Simulation summary

Formula & Theory & Shortest C-Rh distance (adsorbate C, surface Rh) [Å] & Shortest N-Rh distance (adsorbate N, surface Rh) [Å] & C–H bond length in the adsorbate [Å] & C–N bond length in the adsorbate [Å] \\
\hline
HCN on Rh(111) & rev-vdW-DF2 & 2.02 & 1.99 & 1.10 & 1.31 \\